Simulation summary

## an O vacancy near the interface of amorphous HfO2 on monolayer MoS2, 4.2 Å into the amorphous HfO2 from interface 1, at a site bonded to 3 Hf
HSE06+D3(BJ) results
remark: one site in one model; one charge is only metastable; this method missed its lab check
transition level above valence band of monolayer MoS2 (+1/0): 2.71 eV
transition level below conduction band of monolayer MoS2 (+1/0): -0.59 eV
transition level above valence band of amorphous HfO2 (+1/0): 3.56 eV
transition level below conduction band of amorphous HfO2 (+1/0): 1.99 eV

## Mo vacancy near the interface of h-BN on monolayer MoS2, 3.1 Å into the monolayer MoS2 from interface 2, at a site bonded to 6 S
TASK results
remark: one site in one model; one charge is only metastable; the carrier is trapped on other atoms nearby; not converged with the cell's size; the same calculation in HSE06 missed its lab check
transition level above valence band of monolayer MoS2 (-2/-3): 2.42 eV

## an O vacancy near the interface of amorphous SiO2 on monolayer MoS2, 1.8 Å into the amorphous SiO2 from interface 1, at a site bonded to 2 Si
HSE06+D3(BJ) results
remark: one site in one model; includes a wider rearrangement of the stack; not converged with the cell's size; this method missed its lab check
transition level above valence band of monolayer MoS2 (+2/0): 0.52 eV
transition level below conduction band of monolayer MoS2 (+2/0): 1.60 eV
transition level above valence band of amorphous SiO2 (+2/0): 3.23 eV
transition level below conduction band of amorphous SiO2 (+2/0): 4.24 eV